Computed values

crystal, symmetry, case, theory, density of states within about 0.4 eV of the Fermi level [states/eV per atom]
tetragonal Co2ZrSi2, I4/mmm, "Cd-for-Si substitution (Cd_Si), 1 of 10 replaced", DFT (LDA), 0.640